Computed values

According to r2SCAN, CrNiRh in #63 has a density of 9.23 g cm⁻³, a formation energy with respect to competing phases of 195 meV per atom, an E_coh of 4.43 eV atom⁻¹ and a DOS at E_F of 1.28 per eV per atom. According to HSE06, CuVO3 in #63 has a theoretical band gap E_g of 1.02 eV. At the HSE06 level, LuOF in P21/c shows a theoretical E_g^dir of 6.48 eV and a density of 8.63 g cm⁻³. According to r2SCAN, MgRhF7 in #74 has an E_f of -2.30 eV atom⁻¹. At the r2SCAN level, NaLi2AsO4 in #121 shows a magnetic moment per atom of 0.00 μB/atom. According to HSE06 with spin-orbit coupling, Tl3TaS4 in #217 has a difference between the direct and fundamental band gaps (HSE06+SOC) of 0.26 eV and a decrease in the HSE06 bandgap on including SOC of 0.55 eV. At the r2SCAN+U level, KFeO2 in #15 shows a density of 2.98 g cm⁻³. According to r2SCAN+rVV10, Ti6RuCu3 in #123 has a magnetic moment per atom of 0.00 μB/atom. According to r2SCAN, Rb3Mn2CAs2 in #139 has an E_f of -0.43 eV atom⁻¹. At the r2SCAN level, MnMoN2 in #57 shows an average volume per atom of 10.1 Å³ per atom. According to r2SCAN+rVV10, EuO(OH) in #31 has an average volume per atom of 11.5 Å³ per atom. At the HSE06 level, NaLu2NbO6 in #7 shows a theoretical E_g^dir of 5.31 eV and a density of 7.48 g cm⁻³. At the PBEsol level, BeV2O6 in #139 shows an E_f of -2.44 eV atom⁻¹. At the r2SCAN level, La3YN4 in #123 shows a density of 6.57 g cm⁻³ and an E_coh of 5.97 eV atom⁻¹. According to r2SCAN, Cs3Li2F5 in #199 has an average volume per atom of 20.2 Å³ per atom. At the HSE06 level, CsBiF6 in R-3 shows an E_f of -2.28 eV atom⁻¹.